| Crystal | System | Theory | Remark | Enthalpy at 298 K relative to the separated reactants [kJ/mol] |
|---|---|---|---|---|
| product complex of the gas-phase ligand exchange Cu(iPr-amd) + Al(C2H5)3 → Cu(C2H5) + Al(iPr-amd)(C2H5)2 | singlet; iPr-amd: N,N'-diisopropylacetamidinate | r2SCAN-D4//ωB97X-D3(BJ) | not checked against measurements | -263.2 |
| the reactant complex of the gas-phase protolysis Rh(C2H4)2(acac) + PH3 → Rh(C2H4)2(PH2) + Hacac | singlet; Hacac: acetylacetone (enol), acac: acetylacetonate | PW6B95-D3(BJ)//ωB97X-D3(BJ) | not checked against measurements | -33.0 |
| the reactant complex of the gas-phase protolysis TaH2F3 + H2 → TaH3F2 + HF | singlet | PBE0-D3(BJ)//ωB97X-D3(BJ) | not checked against measurements | -29.8 |
| the product complex of the gas-phase protolysis Si(NH2)3(OCH3) + NH3 → Si(NH2)4 + CH3OH | singlet | r2SCAN-D4//ωB97X-D3(BJ) | not checked against measurements | 19.0 |
| product adduct in the gas-phase ligand-exchange reaction of HfF₄ with Ga(CH₃)₃ to give Hf(CH₃)F₃ and Ga(CH₃)₂F | singlet | PBE0-D3(BJ)//ωB97X-D3(BJ) | not checked against measurements | -55.0 |
| reactant complex of the gas-phase ligand exchange Pt(CH3)3Cp + AlCl3 → Pt(CH3)2CpCl + Al(CH3)Cl2 | singlet | ωB97M-V//ωB97X-D3(BJ) | not checked against measurements | -88.3 |
| product adduct in the gas-phase ligand-exchange reaction of NiCl₂ with AlI₃ to give NiClI and AlClI₂ | triplet | PW6B95-D3(BJ)//ωB97X-D3(BJ) (ωB97X-V for some structures) | not checked against measurements | -206.1 |
| pre-reaction complex of the gas-phase protolysis MoOCl₃ + N₂H₄ → MoO(NH₂NH)Cl₂ + HCl | doublet | PW6B95-D3(BJ)//ωB97X-D3(BJ) | not checked against measurements | -131.0 |
| ligand-exchange intermediate for HfCl₄(g) + BBr₃(g) → HfBrCl₃(g) + BBr₂Cl(g) | singlet, with both the old and the new bonds | PW6B95-D3(BJ)//ωB97X-D3(BJ) | not checked against measurements | -28.1 |
| the reactant complex of the gas-phase oxidative addition Ni(PF3)3 + CH3CH2I → Ni(C2H5)I(PF3)3 | singlet | ωB97M-V//ωB97X-D3(BJ) (ωB97X-V for some structures) | not checked against measurements | -82.8 |
| reactant complex of the gas-phase addition MoO2(acac)2 + BCl3 → MoO(BCl2O)(acac)2Cl | singlet; acac: acetylacetonate | r2SCAN-D4//ωB97X-D3(BJ) (ωB97X-V for some structures) | not checked against measurements | -88.6 |
| the reactant complex of the gas-phase oxidative addition Pt(CH3)2 + SiHCl3 → PtH(SiCl3)(CH3)2 | singlet | PBE0-D3(BJ)//ωB97X-D3(BJ) | not checked against measurements | -81.6 |
| the reactant complex of the gas-phase protolysis SiF(OH)3 + H2O → Si(OH)4 + HF | singlet | PBE0-D3(BJ)//ωB97X-D3(BJ) | not checked against measurements | -31.4 |
| reactant complex (RC) of WO₂Cl₂ + (CH₃)₂NNH₂ → WO₂(CH₃N(CH₃)NH)Cl + HCl, a gas-phase protolysis | singlet | ωB97M-V//ωB97X-D3(BJ) | not checked against measurements | -101.3 |
| product complex of the gas-phase ligand exchange Cu(P(CH3)3)(acac) + AlCl3 → Cu(P(CH3)3)Cl + Al(acac)Cl2 | singlet; acac: acetylacetonate | PBE0-D3(BJ)//ωB97X-D3(BJ) | not checked against measurements | -233.0 |
| reactant complex of the gas-phase oxidative addition Rh(EtCp)(CO) + HBr → RhH(EtCp)Br(CO) | singlet | PBE0-D3(BJ)//ωB97X-D3(BJ) | not checked against measurements | -77.4 |
| product adduct in the gas-phase ligand-exchange reaction of Al(CH₃)₂Cl with BBr₃ to give Al(CH₃)BrCl and BBr₂CH₃ | singlet | ωB97M-V//ωB97X-D3(BJ) | not checked against measurements | -150.4 |
| reactant complex of the gas-phase protolysis WH2Cp2 + CH3C(O)OH → WH2(CH3C(O)O)Cp + CpH | singlet | PBE0-D3(BJ)//ωB97X-D3(BJ) | not checked against measurements | -40.0 |
| product adduct in the gas-phase ligand-exchange reaction of WOCl₄ with In(CH₃)₃ to give WO(CH₃)Cl₃ and In(CH₃)₂Cl | singlet | ωB97M-V//ωB97X-D3(BJ) | not checked against measurements | -141.6 |
| intermediate of the gas-phase ligand exchange Hf(N(CH3)2)3Cp + BH3 → HfH(N(CH3)2)2Cp + BH2N(CH3)2 | singlet, with both the old and the new bonds | ωB97M-V//ωB97X-D3(BJ) | not checked against measurements | -193.3 |
| prereaction complex for the ligand exchange WBr₅(g) + SiH(CH₃)₃(g) → WHBr₄(g) + SiBr(CH₃)₃(g) | doublet | ωB97M-V//ωB97X-D3(BJ) | not checked against measurements; strong spin-orbit coupling is left out | -49.8 |
| product complex of the gas-phase abstraction Co(tmeda)Cl2 + OH → Co(CH3N(CH2)CH2CH2N(CH3)CH3)Cl2 + H2O | triplet; tmeda: tetramethylethylenediamine | PBE0-D3(BJ)//ωB97X-D3(BJ) | not checked against measurements; spin-contaminated | -176.0 |
| product-side complex in the gas-phase protolytic ligand exchange InHF₂ + H₂ → InH₂F + HF | singlet | ωB97M-V//ωB97X-D3(BJ) | not checked against measurements | -21.7 |
| the reactant complex of the gas-phase protolysis Pt(acac)2 + (CH3)3CNH2 → Pt((CH3)3CNH)(acac) + Hacac | singlet; Hacac: acetylacetone (enol), acac: acetylacetonate | r2SCAN-D4//ωB97X-D3(BJ) | not checked against measurements | -23.5 |
| pre-reaction complex of the gas-phase protolysis Ta(CH₃O)₂F₃ + CH₃OH → Ta(CH₃O)₃F₂ + HF | singlet | r2SCAN-D4//ωB97X-D3(BJ) | not checked against measurements | -89.0 |
| reactant complex of the gas-phase ligand exchange BHCl2 + BH3 → BH2Cl + BH2Cl | singlet | PW6B95-D3(BJ)//ωB97X-D3(BJ) | not checked against measurements | -106.6 |
| pre-reaction complex in the gas-phase reaction of Si(OCH₃)₃(CH₂CH₂CH₃) with cyclo[NHSiH₂NHSiH₂] to give Si(OCH₃)₂(CH₂CH₂CH₃)(NHSiH₂NHSiH₂OCH₃) | singlet; second reactant: a molecular model of a silazane ring of two Si; surface modeled: silicon nitride | PBE0-D3(BJ)//ωB97X-D3(BJ) | not checked against measurements; a structure keeps a stray imaginary mode | -29.8 |
| the reactant complex of the gas-phase abstraction W(CH3)6 + O → W(CH2)(CH3)5 + OH | triplet | PBE0-D3(BJ)//ωB97X-D3(BJ) | not checked against measurements | -4.9 |
| pre-reaction complex of the gas-phase protolysis Hf(OH)F₃ + H₂O → Hf(OH)₂F₂ + HF | singlet | PW6B95-D3(BJ)//ωB97X-D3(BJ) | not checked against measurements | -64.7 |
| ligand-exchange intermediate for Ta(CH₃)F₄(g) + Al(CH₃)₃(g) → Ta(CH₃)₂F₃(g) + Al(CH₃)₂F(g) | singlet, with both the old and the new bonds | PBE0-D3(BJ)//ωB97X-D3(BJ) | not checked against measurements | -81.2 |
| the product complex of the gas-phase abstraction RuCl2(CO)3 + SiCl3 → RuCl(CO)3 + SiCl4 | doublet | r2SCAN-D4//ωB97X-D3(BJ) | not checked against measurements | -157.6 |
| the reactant complex of the gas-phase protolysis InCl2F + HCl → InCl3 + HF | singlet | PW6B95-D3(BJ)//ωB97X-D3(BJ) | not checked against measurements | -40.9 |